First-principles data

formula  symmetry  case  expt.  theory  remark  result
In3Al5N7P  P3m1, trigonal  V_{Al} (q = 0) center (site 5 of 5), 48-site supercell, all Δμ = 0 relative to the elemental phases  -  HSE  doubtful: it includes the strain energy of another functional's geometry  formation energy 0.57 eV
SiO2  Cmc2_1, orthorhombic  O_{i} (q = 0) center, 24-atom host supercell, O-rich regime  -  r²SCAN  -  formation energy 2.05 eV
WAs  I4_1md, tetragonal  -  -  GGA-PBEsol  -  formation energy 0.11 eV per atom
Fr2HgF2Cl2  I4/mmm, tetragonal  (100) slab, d_slab = 9.9 Å  -  HISS  -  ionization energy 6.99 eV
YCoBN  P4/nmm, tetragonal  Y_{i} (q = 0) center, 32-site supercell, all Δμ = 0 relative to the elemental phases  -  AM05  doubtful: it includes the strain energy of another functional's geometry  formation energy 7.93 eV
AgInS2  Pmn2_1, orthorhombic  (100) slab, d_slab = 6.2 Å  bulk AgInS2 (chalcopyrite, I-42d): band gap = 1.87 eV (direct)  PBEsol+D3(BJ)  -  computed band gap 1.31 eV
Bi2InSbTe6  Imm2  (010) surface, 12.7 Å film  -  BEEF-vdW  doubtful: the cells may differ in a second way, such as a distortion that only some of them made, so their differences needn't come from the stated change  work function 4.53 eV
L21 VNi2Al  -  Cu_{Ni} center, 1 out of 16  -  HSE  -  substitution energy 0.61 eV
Cd4Se3Te  Amm2, orthorhombic  V_{Cd} (q = 0) center (next to 4 Se), 32-site supercell, all Δμ = 0 relative to the elemental phases  -  r²SCAN  -  formation energy 3.64 eV
Ti2VCN2  I4/mmm  (001) surface, 12.7 Å film  -  HISS  -  computed band gap 0.00 eV
ScTaO4  P2/m  sheet, 2 layers  -  r2SCAN+D3(BJ)  -  electron affinity 4.32 eV
YScRhPt  P4mm, tetragonal  -  -  GGA-PBEsol  without LO-TO splitting  highest zone-center phonon 270 cm⁻¹
TlMnCl3  Pnma  (010) surface, 7.5 Å film  -  optPBE-vdW  doubtful: it includes the strain energy of another functional's geometry  surface energy 0.27 J/m²
CdHg3STe3  Pmm2  Ag substituting for Cd, 1 in 4  -  GGA-PBEsol  -  substitution energy 1.13 eV
HfZrNi4Cu6  Immm, orthorhombic  -  -  MACE-MPA-0 (machine-learned potential)  -  bulk modulus 156 GPa
Ta15Ru  Pm-3m, cubic  V_{Ta} (q = 0) center (site 3 of 4), 32-atom host supercell, Ru-rich regime  -  SG4  doubtful: it includes the strain energy of another functional's geometry  formation energy 3.51 eV
LaRhPtAl2  P4/nmm, tetragonal  (100) slab, d_slab = 8.7 Å  -  r²SCAN  -  work function 3.79 eV
Sr3Al2Hf3O12  R3, rhombohedral  O_{i} (q = 0) center, 40-atom simulation cell  -  r²SCAN  doubtful: the cells may differ in a second way, such as a distortion that only some of them made, so their differences needn't come from the stated change  computed widest gap near the Fermi level 4.304 eV; computed gap between filled and empty levels 4.304 eV
Pd2NiZn  P4/mmm, tetragonal  -  -  HSEsol  -  density of states within about 0.4 eV of the Fermi level 0.475 states/eV per atom
BeZn3S2Se2  R3m, rhombohedral  (11-20) slab, d_slab = 3.8 Å  -  SevenNet-0 (machine-learned potential)  -  surface energy 0.29 J/m²
MgAg2SiS4  I-42m, tetragonal  (100) slab, d_slab = 13.7 Å  -  HSEsol  -  computed band gap 2.14 eV
ZrNbGa  P4/nmm, tetragonal  (100) slab, d_slab = 5.7 Å  -  r²SCAN  -  mean distance to the nearest neighbour 2.725 Å; distance between the film's outermost nuclei 3.770 Å; shortest distance between two atoms 2.698 Å
Fe3Pt  Pm-3n, cubic  Fe_{Pt} (q = 0) center, 32-atom host supercell, Fe-rich regime  -  r2SCAN+rVV10  -  formation energy 0.09 eV
Sr2RuCo3Ge4  C222  -  -  HSE  -  density of states within about 0.4 eV of the Fermi level 0.283 states/eV per atom
GeSi11C2  R3m, rhombohedral  P_{C} center (site 1 of 2), 1 out of 6  -  GGA-PBEsol  -  density of states within about 0.4 eV of the Fermi level 0.143 states/eV per atom
In2Al  C2/c, monoclinic  Cd_{Al} center, 1 out of 8  -  PET-OMat-S (machine-learned potential)  -  substitution energy -0.15 eV
Nb4AlB  P4/mcc  neutral N interstitial, 24-atom cell  -  r²SCAN  -  largest shift of a host atom 0.274 Å
Co3Zn  P-6m2, hexagonal  (11-20) slab, d_slab = 5.0 Å  -  r²SCAN  doubtful  spin polarisation near the Fermi level -45.86 %
AcPtI  -  I_{Pt} (q = 0) center in a sheet, 24-atom simulation cell  -  GGA-PBEsol  doubtful  work function 4.29 eV
CoGa2  Fddd, orthorhombic  Ni_{Co} center, 1 out of 12  -  GGA-PBEsol  -  density of states within about 0.4 eV of the Fermi level 0.664 states/eV per atom
YCuO3  Pbcm, orthorhombic  (010) slab, d_slab = 12.1 Å  -  HSE  -  electron affinity 4.40 eV
Zr3PdPtNiAl3  P-6, hexagonal  -  -  GGA-PBEsol  -  density of states within about 0.4 eV of the Fermi level 0.496 states/eV per atom